First-principles data

- Sr2TaSnO6 (P4/mmm): LAK (remark: doubtful) mean density of states in a window of roughly ±0.2 eV centred on E_F 0.113 states/eV per atom
- ordered LiCd0.5Zn0.5F3 (R3), ε_[11-20] = +1.6%, uniaxial: HSE06@PBE calculated smallest direct gap 6.262 eV